At the HSE06 on r2SCAN+rVV10 geometries level, an unsupported (001) nanosheet comprising 6 cationic layers of t-HfO<sub>2</sub> (P42/nmc) (hkl in the 3.6 × 3.6 × 5.2 Å cell setting, 3 H<sub>2</sub>O/25 Å² adsorbed on each face) (remark: not checked against measurements; the film left that phase as it relaxed, and what it became depends on the search; some molecules are loosely bound and turn easily; sensitive to the arrangement of H; the k-mesh can miss a band edge) shows an ionisation energy (face with the higher vacuum level) of 7.76 eV, an ionisation energy (face with the lower vacuum level) of 7.72 eV, an electron affinity (face with the higher vacuum level) of 1.73 eV, an electron affinity (face with the lower vacuum level) of 1.68 eV and a computed band gap (counting any surface states) of 6.04 eV.

According to r2SCAN+rVV10, a free-standing (011) film of 8 cation layers cut from polar orthorhombic (Pca21) ZrO2 (polar axis c, 1×2 cell, with 1 × (O²⁻ added on the positive face and O²⁻ taken off on the negative face) per 76 Å² cell) (remark: the same calculation in HSE06 missed its lab check; the k-mesh can miss a band edge) has an ionisation energy (from the bulk band edge, polarization's positive face) of 6.28 eV and an ionisation energy (from the bulk band edge, polarization's negative face) of 6.51 eV.